First-principles data

compound; symmetry; system; method; net spin magnetic moment per cell [μ_B]; maximum spin magnetic moment on a single atom [μ_B]
intermetallic Co4Pd3; C2/m, monoclinic; Cu_Pd defect (site 2 of 2), 16.7% Cu-doped; rVV10; 15.12; 1.763